DFT results

Ga6N5P [Cm] by DFT (r2SCAN) => lattice constant a 17.17 Å, lattice constant b 3.287 Å, lattice constant c 5.374 Å
orthorhombic Ba$_{2}$SnTiO$_{6}$ [No. 38] by DFT (PBEsol) => lattice constant a 8.036 Å, lattice constant b 5.768 Å, lattice constant c 5.793 Å
PtGa, thin film exposing the (001) face, around 8 Å in thickness by DFT (PBE) => lattice constant a 4.972 Å, lattice constant b 4.972 Å, mean distance to the nearest neighbour 2.565 Å, height between the outermost atoms 5.710 Å
LiZn, thin film exposing the (111) face, around 11 Å in thickness by DFT (PBE) => lattice constant a 4.359 Å, mean distance to the nearest neighbour 2.617 Å, height between the outermost atoms 9.825 Å